Calculated properties

Compound, System, Method, Remark, Energy of the +1/-1 transition level relative to the valence-band edge of In0.5Ga0.5As [eV]
O_As near the Al2O3/As-terminated In0.5Ga0.5As(001) interface, "4.4 Å into the In0.5Ga0.5As from interface 1, the upper As-terminated (001) face of In0.5Ga0.5As against Al2O3", HISS, one site in one model; includes a wider rearrangement of the stack; the same calculation in HSE06 missed its lab check, 0.60